compound & space group & system & functional & remark & electron band mass [mₑ] \\
\hline
sodium antimony hexafluoride & R-3, rhombohedral & using the NaBiF6 cell parameters & PBEsol & - & 0.95 \\
SrPb4Se4S & Immm, orthorhombic & - & HSE06 & doubtful & 0.22 \\
B5P2As2Sb & R3m, rhombohedral & - & GFN1-xTB (tight binding) & - & 0.41 \\
Cd2GeS4 & I-42m & - & HSE06 & - & 0.24 \\
RbIrS2 & R-3m, rhombohedral & - & TASK & - & 0.48 \\
Ga2In5P7 & Imm2, orthorhombic & - & r²SCAN & - & 0.09 \\
MnCd3Se4 & P-42m & - & N12 & - & 0.12 \\
Sc2AlN3 & Pmmn, orthorhombic & - & LMBJ & - & 0.47 \\
Ca2CrMoO8 & I-4m2, tetragonal & - & rMS-RPBEl & - & 2.36 \\
Sc2In2AlN5 & R-3m, rhombohedral & - & r²SCAN & - & 0.49 \\
GdSiO & C2/m, monoclinic & - & r²SCAN & doubtful & 0.32 \\
In5AlP6 & P-4m2, tetragonal & - & PBEsol & - & 0.08 \\
Rb2P3N3 & Fmmm, orthorhombic & - & PBEsol & doubtful: the gap is so narrow that the bands may be inverted & 0.15 \\
Al4As3Sb & R3m, rhombohedral & - & r²SCAN & - & 0.32 \\
Zn3Cd2S2Te3 & Cm, monoclinic & - & r²SCAN & - & 0.12 \\
PbSnSeS & C2/m & - & HSE06 & doubtful: the gap is so narrow that the bands may be inverted & 0.11 \\